According to DFT-PBEsol, Hf-site-substituted SrHfO₃ in the perovskite structure (6 Sn per 8 f.u.) (one SQS supercell relaxed to zero stress, P1̄ symmetry, a_pc ≤ b_pc ≤ c_pc, monodomain, fixed-strain response at T = 0 K) (remark: the same calculation in r2SCAN+rVV10 missed its lab check) has a mean static permittivity of 19.2, a static permittivity along a of 19.8, a static permittivity along b of 18.6 and a static permittivity along c of 19.3.

According to DFT-HSE06, ZrO₂ with the monoclinic P21/c structure, Ho acceptors on 18.8% of the cation sublattice, O-site vacancies (4.69%) providing charge compensation (unstressed, disorder represented by a single Zr₂₆Ho₆O₆₁ quasirandom cell) has a mean static permittivity (at fixed strain) of 18.5, a lowest principal static permittivity (at fixed strain) of 16.5, a middle principal static permittivity (at fixed strain) of 19.0 and a highest principal static permittivity (at fixed strain) of 20.1.